Calculated properties

Q: What does rev-vdW-DF2//r2SCAN+rVV10 give for H-capped Ge(111) (H:Ge = 1:1 in the top layer) carrying 14.4 adsorbed O per nm² (lateral cell area of 1.25 nm²) (remark: a rebuilt layer, which a real surface needn't reach; r2SCAN+rVV10 missed its lab check on level shifts)?
A: The change in vacuum level on surface modification, aligned to the potential in the slab interior is 0.90 eV.

Q: What does LC-ωPBE-D3(BJ)/SMD//B3LYP-D4 with no outer waters give for the reaction of [Ti(C5H7O2)(OH)(H2O)3]²⁺ with C5H8O2 in water to give [Ti(C5H7O2)2(H2O)2]²⁺ and 2 H2O (ligand, in any protonation state: acetylacetonate) (remark: not checked against measurements, and ωB97M-V/SMD's mean absolute error on binding constants is 9.3 log units)?
A: The decimal logarithm of the equilibrium constant K at 25 °C is -0.1.

Task: estimate the rev-vdW-DF2//r2SCAN+rVV10 result for a neutral Mg atom on Ga's site in clean GaP(110) surface (1.25 nm² slab cell) (remark: r2SCAN+rVV10 missed its lab check).
Answer: surface segregation energy from the 6th atomic layer, negative if favorable -0.23 eV, segregation energy from the sixth atomic layer to the second atomic layer, negative if favourable -0.19 eV, ΔE_seg from layer 6 to layer 3, negative when the atom prefers layer 3 -0.03 eV and E(layer 4) − E(layer 6) -0.01 eV

Q: What does LC-ωPBE-D3(BJ)/SMD//B3LYP-D4 give for the hydrolytic cleavage of the Si-O bond in aqueous Si(CH3)2(OH)-OH (a cluster representing a low-k OSG dielectric) (3 additional explicit water molecules, pure water, associative mechanism) (remark: this method missed its lab check)?
A: The Δ‡G at 25 °C (greatest increase from the reactants or any preceding local minimum) is 137.9 kJ mol⁻¹ and the log10 k (Eyring, per bond, k in s⁻¹, 25 °C, pure water) is -11.4.

Q: What does HSE06 ΔSCF on r2SCAN geometries give for an In atom (with a share of the trapped electrons; neighbours O at 2.15, 2.16, 2.35 and 2.35 Å; nearest metal Zn at 2.96 Å; 1.63 Å from the defect) at an O vacancy with one H 3.8 Å away (charge -1; as H on metal; the missing O was bonded to 1 Ga and 2 Zn; the metals nearest to the vacant site are In at 1.6 Å, In at 1.8 Å, Zn at 1.9 Å, Zn at 3.5 Å and In at 3.6 Å) in amorphous In-Ga-Zn oxide (In:Ga:Zn = 5:1:3) (remark: not checked against measurements; a learned potential made the glass; it may ionize in a larger cell; metals trap two of the electrons, and in HSE06 such forms are almost never as stable as charge +1; without the cell's charged background, about 0.2 eV higher per unit of positive charge)?
A: The In 3d core-level shift (CLS) from the mean In binding energy in the pristine film is -0.46 eV.

Q: What does HSE06//r2SCAN+rVV10 give for the reaction H2O(g) → O(surface) + H2(g) on clean InP(110) surface after uptake of 2.0 O atoms/nm² (lateral cell area of 1.47 nm²) (remark: r2SCAN+rVV10 missed its lab check on metals; a rebuilt layer, which a real surface needn't reach)?
A: The avg. reaction energy, zero to current coverage is -0.04 eV.

Q: What does rev-vdW-DF2//r2SCAN+rVV10 give for the reaction O-H* + La(iPrCp)3 → O-La(iPrCp)2* + iPrCpH (first ligand exchange) on α-cristobalite SiO2(101) at a hydroxyl coverage of 4.9 nm⁻² (one OH per silanol Si) (periodic cell with a 1.63 nm² cross section) (remark: r2SCAN+rVV10 missed its lab check on barriers; crowded by its periodic images)?
A: The forward barrier from the adsorbed state is 0.59 eV, the E_TS relative to the separated reactants is -0.99 eV and the reverse barrier from the adsorbed products is 0.52 eV.

Q: What does r2SCAN+rVV10 give for one Sr atom on free-standing monolayer 1T-HfS2 with two S vacancies, one in each face and as close as they can be (remark: this method missed its lab check)?
A: The −ΔE_ads at the most stable site, relative to the free atom is 3.41 eV, the energy at the penetration transition state, referenced to the free atom is -1.30 eV, the lowest-energy-site energy with respect to bulk strontium is -1.44 eV, the transition-state energy of through-layer migration, bulk strontium as reference is 0.68 eV, the ΔE at the most stable site, relative to an adatom on the defect-free sheet is 0.26 eV and the transition-state energy for passing through the sheet, relative to an adatom on the pristine sheet is 2.37 eV.

Q: What does LC-ωPBE-D3(BJ)/SMD//B3LYP-D4 give for H3PO4-assisted hydrolysis of the Si–N bond in SiH(NH2)2-NHSiH3 (a cluster model of H-rich nitride or polysilazane) in aqueous solution (extra explicit waters: 3, etchant: 1 M, mechanism: associative) (remark: this method missed its lab check; probably overstates the barrier, as another protonated group would leave first; another of the molecules may react from a side branch more easily; ωB97M-V's Si-N barriers are far below those from measured etch rates)?
A: The Δ‡G at 25 °C (greatest increase from the reactants or any preceding local minimum) is 50.9 kJ mol⁻¹ and the per-bond log10 TST rate (rate in s⁻¹) for 1 M etchant at T = 25 °C is 3.9.

Task: estimate the r2SCAN+rVV10 result for an In atom (in C10H14InO4; bonded to 4 O, and to 2 O of the surface) of the adsorbed product of the step O-H* + In(acac)3 → O-In(acac)2* + Hacac on hydroxylated wurtzite ZnO(0001), with 5.6 bridging OH per nm² (coverage 0.92 per nm²) (remark: the slab has an unscreened polarization field; the product may have lower forms).
Answer: smallest bond length d(In–O) 2.16 angstrom, maximum In–O bond length 2.20 angstrom, shortest In–O bond length to the surface 2.05 angstrom, max. In-O bond length (adsorbate-substrate) 2.17 angstrom and height relative to the topmost heavy atom of the surface before adsorption 1.6 angstrom

Task: estimate the optB86b-vdW on r2SCAN geometries result for a substitutional Al impurity at the B site in niobium diboride (NbB2) (#191) (remark: not checked against measurements).
Answer: heat of solution of aluminum (references: bulk Al and bulk B) 3.65 eV

Q: What does rev-vdW-DF2 give for the band of the rock of CH3 bonded to Al and Ir (the lower in wavenumber of 2 such; one mode per cell) at the reacting site before the step Cl* + AlMe2* → AlMe2Cl (earlier: AlMe2Cl monomer dissociates at its bond to Cl) on Ir(111) (clean) (lateral cell size 1.0 nm²) (remark: such values missed their lab check in r2SCAN+rVV10)?
A: The ω_harm is 691 cm-1.